DFT results

- F-covered 4H-SiC(11-20) (bare starting surface, 18.6 F nm⁻²), surface area of 1.07 nm² per cell: HSE06//r²SCAN+rVV10 (remark: a rebuilt layer, which a real surface needn't reach; r2SCAN+rVV10 missed its lab check on level shifts) valence band edge of the top half of the slab, referenced to the vacuum level -7.57 eV, conduction band edge of the slab's upper half on the absolute (vacuum) scale -5.10 eV
- OH/H-terminated AlN(10-10) (OH on every top Al, H on every top N) with 4.3 OH nm⁻² exchanged for Br, surface area of 0.93 nm² per cell: r²SCAN+rVV10 (remark: the starting surface has a lower form) valence band edge of the top half of the slab, referenced to the vacuum level -6.52 eV, conduction band edge of the slab's upper half on the absolute (vacuum) scale -2.25 eV